First-principles data

When a Sn dopant on an Al site (6-fold site) in La$_3$NiAl$_5$ intermetallic [P-62m] (dopant: Sn, 10%) is calculated with v2-sregTM, the D(E) averaged from about 0.4 eV below to about 0.4 eV above E$_F$ is 0.627 states/eV per atom.
When a neutral Zr-on-Ir antisite in Zr4IrGa [I422] (24-atom cell) is calculated with r²SCAN, the D(E) averaged from about 0.4 eV below to about 0.4 eV above E$_F$ is 0.990 states/eV per atom.
We ran HSE06 on a Pt dopant on an Au site (site 3 of 4) in Pd$_3$Au$_7$ intermetallic [C2/m] (dopant: Pt, 14.3%) and found that its D(E) averaged from about 0.4 eV below to about 0.4 eV above E$_F$ is 0.321 states/eV per atom.
We ran GGA-PBEsol on NbMo$_2$Al$_8$ intermetallic [C2/m] and found that its D(E) averaged from about 0.4 eV below to about 0.4 eV above E$_F$ is 0.386 states/eV per atom, its Voigt–Reuss–Hill shear modulus is 96.84 GPa, its VRH Young's modulus is 237.1 GPa, its ν (Hill average) is 0.224, its v$_L$ (polycrystal) is 7.391 km s⁻¹ and its aggregate shear-wave velocity V$_S$ is 4.406 km s⁻¹.
When a neutral Cu vacancy in lithium copper manganese selenide (LiCu$_3$MnSe$_4$) [P-43m] (36-site supercell) is calculated with GGA-PBEsol, the D(E) averaged from about 0.4 eV below to about 0.4 eV above E$_F$ is 0.452 states/eV per atom, the near-E$_F$ spin polarization is 79.81 %, the net spin magnetic moment per cell is 11 μ_B and the largest atomic spin magnetic moment is 3.092 μ_B.
We ran LAK on Li$_2$RhAl intermetallic [F-43m] and found that its D(E) averaged from about 0.4 eV below to about 0.4 eV above E$_F$ is 0.294 states/eV per atom.
We ran SCAN+rVV10 on Ta3VIr2Co4 [Amm2] and found that its D(E) averaged from about 0.4 eV below to about 0.4 eV above E$_F$ is 0.817 states/eV per atom.
When TaRhNi$_4$ intermetallic [F-43m] is calculated with r2SCAN+rVV10, the D(E) averaged from about 0.4 eV below to about 0.4 eV above E$_F$ is 1.029 states/eV per atom.
When orthorhombic RuB$_2$ is calculated with r²SCAN, the D(E) averaged from about 0.4 eV below to about 0.4 eV above E$_F$ is 0.227 states/eV per atom.
When Pd$_{11}$In$_5$ intermetallic [P2/m] is calculated with r²SCAN, the D(E) averaged from about 0.4 eV below to about 0.4 eV above E$_F$ is 0.349 states/eV per atom.
When a neutral Ga vacancy in chromium gallium carbide (Cr$_2$GaC) [R-3m] (28-site supercell) is calculated with r²SCAN, the D(E) averaged from about 0.4 eV below to about 0.4 eV above E$_F$ is 0.662 states/eV per atom, the near-E$_F$ spin polarization is 11.38 %, the net spin magnetic moment per cell is 16 μ_B and the largest atomic spin magnetic moment is 1.471 μ_B.
We ran HSEsol on a neutral Fe-on-Co antisite in Fe3Co4Pt [I4/mmm] (32-atom cell) and found that its D(E) averaged from about 0.4 eV below to about 0.4 eV above E$_F$ is 0.352 states/eV per atom, its near-E$_F$ spin polarization is -37.89 %, its net spin magnetic moment per cell is 69.86 μ_B and its largest atomic spin magnetic moment is 3.407 μ_B.